{"compound": "zero-bias (short-circuit) capacitor with Rh(110) contacts on both sides of a P21/c HfO2(001) layer", "system": "8 cation planes thick, clamped to the polar phase's lattice, twofold axis a along the polar phase's long axis, fcc Rh strained to fit the film, abrupt single-domain model", "method": "r2SCAN+rVV10", "remark": "not checked against measurements", "minimum in-plane principal strain applied to the electrode to match the film (positive for tension) [%]": -2.7, "major principal strain imposed on the electrode to fit the film (positive in tension) [%]": -1.0}